Within r2SCAN, triclinic Ac3PdO6 (P-1) is found to have an effective hole mass along a direction 4 degrees from the crystallographic b axis of 3.0 m_0, an effective mass of holes at an angle of 8° to [101] of 8.6 m_0 and an effective mass of holes at an angle of 23° to [10−1] of 15 m_0. Within r2SCAN+rVV10, BiUSe4 (C2/m) is found to have an effective hole mass along a direction tilted 2° from the c axis of 1.3 m_0, a hole effective mass at 2° from the a* axis of 6.0 m_0 and a hole effective mass along the b axis of 6.1 m_0. trigonal CsPu(PO4)2 (P-3) was studied in r2SCAN, where its in-plane (ab) hole effective mass equals 5.0 m_0 and its hole effective mass along [001] equals 6.8 m_0. NaTlCa2F8 (Pmmm) was studied in r2SCAN, where its hole effective mass along the b axis equals 1.0 m_0. tetragonal CeCrN2H (P4/mmm) was studied in r2SCAN, where its in-plane (ab) hole effective mass equals 4.1 m_0. rhombohedral stannum indium sulfide (R3m) was studied in r2SCAN, where its in-plane (ab) hole effective mass equals 3.5 m_0 and its hole effective mass along [001] equals 1.6 m_0. Within r2SCAN+rVV10, triclinic C16H12BrNO (P-1) is found to have a hole effective mass mh* at 15° from [100] of 4.2 m_0, a hole eff. mass (5° from ab-plane normal) of 9.2 m_0 and an effective hole mass along a direction 12 degrees from the crystallographic b axis of 20 m_0. monoclinic Sr2CaSnS4 (P2/m) was studied in r2SCAN+rVV10, where its hole eff. mass (10° from ab-plane normal) equals 0.44 m_0, its hole effective mass along the b axis equals 0.76 m_0 and its hole effective mass mh* at 10° from [100] equals 1.5 m_0. Within r2SCAN, rhombohedral Li4Tb3TmSe8 (R-3m) is found to have an in-plane (ab) hole effective mass of 1.9 m_0 and a hole effective mass along [001] of 0.35 m_0. KScP2O7 (P21/c) was studied in r2SCAN, where its hole eff. mass (6° from ab-plane normal) equals 3.6 m_0, its hole effective mass along the b axis equals 7.6 m_0 and its hole effective mass mh* at 6° from [100] equals 15 m_0. hexagonal KCr3Se3 (P63/m) was studied in r2SCAN, where its in-plane (ab) hole effective mass equals 32 m_0 and its hole effective mass along [001] equals 2.2 m_0. Within r2SCAN+rVV10, CsRbGd2S4 (P-6m2) is found to have an in-plane (ab) hole effective mass of 0.91 m_0 and a hole effective mass along [001] of 21 m_0. rhombohedral K2LiGa3F12 (R-3m) was studied in r2SCAN, where its in-plane (ab) hole effective mass equals 13 m_0 and its hole effective mass along [001] equals 5.2 m_0. orthorhombic Cs2NbNiS4 (Fddd) was studied in r2SCAN+rVV10, where its hole effective mass along a equals 12 m_0 and its hole effective mass along [001] equals 34 m_0. Within r2SCAN, rhombohedral CaAg2(CO3)2 (R-3) is found to have an in-plane (ab) hole effective mass of 5.1 m_0 and a hole effective mass along [001] of 12 m_0. Within r2SCAN, GaAsO3 (Cm) is found to have an effective mass of holes at an angle of 18° to [101] of 1.5 m_0, a hole effective mass along the b axis of 1.5 m_0 and an effective mass of holes at an angle of 5° to [10−1] of 3.4 m_0.